According to r2SCAN+rVV10, rhombohedral SnTl4TeBr4 (space group R3m, #160) has a density of 6.51 g/cm³ and a cohesive energy of 2.88 eV/atom.
According to r2SCAN+rVV10, tetragonal GaZn2NaTe4 (space group I-42m, #121) has a hole mass in the heaviest direction of 0.74 mₑ, a holes' distance to the next band at their edge of 0.08 eV, an electrons' least distance to the next band, among the states near their edge of 1.08 eV, a holes' least distance to the next band, among the states near their edge of 0.02 eV, a distance from the electrons' edge to the other spin's of 0.00 eV and a distance from the holes' edge to the other spin's of 0.00 eV.
According to r2SCAN+rVV10, Li4B3C (space group P-3m1) has a volume of 10.0 Å³ per atom.
According to r2SCAN+rVV10, Pb2O(IO3)2 (space group Pc) has a formation energy of -0.72 eV per atom.